{"formula": "Pt₆MnSc", "sg": "#123", "xc": "r²SCAN", "absolute value of the nuclear quadrupole coupling constant of manganese [MHz]": 0.595, "Mn NQR frequency ν_NQR (highest line) [MHz]": 0.178}
{"formula": "V₂HfCaO₈", "sg": "#119", "xc": "r²SCAN", "CBM effective mass [mₑ]": 1.10}
{"formula": "Al₅RhFe₄", "sg": "#47", "xc": "r²SCAN", "net spin moment [μ_B/atom]": 0.0}
{"formula": "Rb2GeF4", "sg": "Cmcm", "xc": "r²SCAN", "effective hole mass along the crystallographic c axis [mₑ]": 0.66, "hole eff. mass (b direction) [mₑ]": 8.0, "a-axis hole mass mh,a [mₑ]": 14}
{"formula": "Hf2N2S", "sg": "P63/mmc", "xc": "r²SCAN+SOC", "VB spin splitting [meV]": 0.00, "valence-band spin-splitting coefficient α [eV Å]": 0.00, "spin-splitting energy ΔE (CB) [meV]": 0.00, "linear spin-splitting coefficient of the conduction band [eV Å]": 0.00}
{"formula": "Au₂CaF₈", "sg": "#124", "xc": "r²SCAN+SOC", "VB spin splitting [meV]": 0.00, "valence-band spin-splitting coefficient α [eV Å]": 0.00, "spin-splitting energy ΔE (CB) [meV]": 0.00, "linear spin-splitting coefficient of the conduction band [eV Å]": 0.00}
{"formula": "InCa₃As₃", "sg": "#62", "xc": "r²SCAN+rVV10", "average Bader volume of Ca [Å^3]": 14.6, "average Bader volume of In [Å^3]": 21.7, "average Bader volume of As [Å^3]": 37.8}
{"formula": "VRhAs", "sg": "P-62m", "xc": "r²SCAN", "V 3d projected DOS at the Fermi level (states/eV per V atom)": 0.28, "Rh 4d projected DOS at the Fermi level (states/eV per Rh atom)": 0.13, "As 4s projected DOS at the Fermi level (states/eV per As atom)": 0.007, "As 4p projected DOS at the Fermi level (states/eV per As atom)": 0.029}
{"formula": "Rb3CuF7", "sg": "P4/mbm", "xc": "HSE06", "calculated smallest valence-to-conduction band separation at the same k-point [eV]": 0.57}
{"formula": "ZnK₆F₁₂", "sg": "#148", "xc": "r²SCAN", "Zn magnetic moment [Bohr magnetons]": 0.27}
{"formula": "Sc3RuIr2Ge3", "sg": "Amm2", "xc": "r²SCAN", "interband part of Im ε(ω) at a photon energy of 0.5 eV": 11, "interband part of Im ε(ω) at a photon energy of 0.75 eV": 11, "interband part of Im ε(ω) at a photon energy of 1 eV": 21, "interband part of Im ε(ω) at a photon energy of 1.25 eV": 18, "interband part of Im ε(ω) at a photon energy of 1.5 eV": 17, "interband part of Im ε(ω) at a photon energy of 2 eV": 15}
{"formula": "ScCrIr2Sb2", "sg": "Pmn21", "xc": "r²SCAN", "DOS(EF) (with SOC) [per eV per atom]": 0.58}
{"formula": "C₆H₂₄I₂N₄O₂", "sg": "#14", "xc": "r²SCAN+rVV10", "volume [Å³/atom]": 9}
{"formula": "Ta₁₀FeBa₄O₃₀", "sg": "#44", "xc": "r²SCAN+U", "oxygen 2p occupation number per atom": 5.0, "O 2p-band center vs. VBM (occupied states) [eV]": -3.34}
{"formula": "ordered NaHg₀.₅Zn₀.₅Br₃", "sg": "#155", "xc": "r²SCAN+rVV10", "effective mass of electrons in the (001) plane [mₑ]": 0.47, "conduction-band effective mass along c [mₑ]": 0.84}
{"formula": "Ca2NpF8", "sg": "I4/mmm", "xc": "r²SCAN", "volume [Å³/atom]": 15}